DFT results

Formula, Symmetry, System, Functional, Remark, Result
intermetallic LaYAgZn, F-43m, "lithium replacing silver, 1 in 8", r2SCAN+rVV10, -, electronic DOS in a window of about ±0.4 eV centered on the Fermi energy 0.896 states/eV per atom
ordered Ta0.5Nb0.5W, Fm-3m, "neutral tantalum monovacancy, 32-atom cell", HSE12s, -, electronic DOS in a window of about ±0.4 eV centered on the Fermi energy 0.642 states/eV per atom
intermetallic Y3Ni8Ga, Cm, "neutral yttrium monovacancy (next to 3 Ga, 12 Ni and 1 Y), 36-atom cell", PBEsol, -, electronic DOS in a window of about ±0.4 eV centered on the Fermi energy 0.807 states/eV per atom
1T-HfTe2, P-3m1, "Na substituting for Hf, 1 in 9", r2SCAN+D3(BJ), -, electronic DOS in a window of about ±0.4 eV centered on the Fermi energy 0.319 states/eV per atom
Sc4PSe2S, P2/m, "neutral sulfur self-interstitial, 32-atom cell", vdW-DF-cx, -, electronic DOS in a window of about ±0.4 eV centered on the Fermi energy 0.434 states/eV per atom
Cr2NiB2 (chromium nickel boride), P4/mbm, "neutral boron on the nickel site, 40-atom cell", PBEsol, -, electronic DOS in a window of about ±0.4 eV centered on the Fermi energy 0.718 states/eV per atom
intermetallic Ti2CuAl3, P3m1, -, LDA, -, electronic DOS in a window of about ±0.4 eV centered on the Fermi energy 0.726 states/eV per atom
intermetallic RuCu4Al2, I4mm, -, PBEsol, -, electronic DOS in a window of about ±0.4 eV centered on the Fermi energy 0.673 states/eV per atom
Ti3Ir2Ge3, P-62m, "neutral Ge vacancy, 24-atom cell", r2SCAN, "doubtful: the average over energy may be far from the value at the Fermi level itself, and can even change the other way", electronic DOS in a window of about ±0.4 eV centered on the Fermi energy 0.633 states/eV per atom
intermetallic NiAl6, R-3, "neutral nickel on the aluminum site, 63-atom cell", HSE06, -, electronic DOS in a window of about ±0.4 eV centered on the Fermi energy 0.314 states/eV per atom
intermetallic HfCrPt6, P4/mmm, "neutral chromium monovacancy, 32-atom cell", HSE06, -, electronic DOS in a window of about ±0.4 eV centered on the Fermi energy 0.581 states/eV per atom; electron spin polarization in an energy window around EF 9.78 %; total spin moment per cell 10.54 Bohr magnetons; maximum spin magnetic moment on a single atom 3.523 Bohr magnetons
intermetallic IrCu2Al4, Cmmm, "neutral iridium monovacancy, 28-atom cell", HSEsol, -, electronic DOS in a window of about ±0.4 eV centered on the Fermi energy 0.192 states/eV per atom
ordered Zr0.5Ti0.5Se2, P2/m, "scandium replacing zirconium, 1 in 4", r2SCAN+rVV10, -, electronic DOS in a window of about ±0.4 eV centered on the Fermi energy 0.194 states/eV per atom
ordered Hf0.5Zr0.5Ir2Zn, P4/mmm, -, PBEsol, doubtful, electronic DOS in a window of about ±0.4 eV centered on the Fermi energy 0.197 states/eV per atom
LaAl2Si2 (lanthanum aluminum silicide), P-3m1, "neutral silicon monovacancy, 45-atom cell", r2SCAN, -, electronic DOS in a window of about ±0.4 eV centered on the Fermi energy 0.370 states/eV per atom
Ti3Nb2W2N7 (titanium niobium tungsten nitride), P3m1, "lead replacing tungsten (site 2 of 2), 25% Pb", r2SCAN, -, electronic DOS in a window of about ±0.4 eV centered on the Fermi energy 0.374 states/eV per atom
intermetallic Ga2Al, P4/mmm, "neutral gallium monovacancy, 54-atom cell", HSE06, -, electronic DOS in a window of about ±0.4 eV centered on the Fermi energy 0.345 states/eV per atom
intermetallic Mg2FePd9, P4/mmm, -, BEEF-vdW, -, electronic DOS in a window of about ±0.4 eV centered on the Fermi energy 0.878 states/eV per atom; electron spin polarization in an energy window around EF -18.65 %; maximum spin magnetic moment on a single atom 3.191 Bohr magnetons
La4HfAs5, I4, "Sn substituting for As (next to 2 Hf and 4 La), 1 in 15", r2SCAN, -, electronic DOS in a window of about ±0.4 eV centered on the Fermi energy 0.202 states/eV per atom
V5S8 (vanadium sulfide), C2/m, "lanthanum replacing vanadium (site 3 of 3), 1 in 10", PBEsol, doubtful: it relaxed to a cell whose proportions differ from the given one's by over 8%, electronic DOS in a window of about ±0.4 eV centered on the Fermi energy 0.663 states/eV per atom; electron spin polarization in an energy window around EF 14.37 %; total spin moment per cell 1.909 Bohr magnetons; maximum spin magnetic moment on a single atom 1.454 Bohr magnetons
intermetallic TiCoAl5, P4/mmm, -, LDA, -, electronic DOS in a window of about ±0.4 eV centered on the Fermi energy 0.431 states/eV per atom
Ti4C2SbP, P-6m2, "neutral antimony on the phosphorus site, 32-atom cell", HSE12s, -, electronic DOS in a window of about ±0.4 eV centered on the Fermi energy 0.417 states/eV per atom
Sc2Zn3Si (scandium zinc silicide), Fmmm, "neutral scandium monovacancy (next to 2 Sc, 4 Si and 8 Zn), 36-atom cell", r2SCAN+D3(BJ)-ATM, -, electronic DOS in a window of about ±0.4 eV centered on the Fermi energy 0.483 states/eV per atom
ZrNi2Si2 (zirconium nickel silicide), Fmmm, -, SG4, -, electronic DOS in a window of about ±0.4 eV centered on the Fermi energy 0.603 states/eV per atom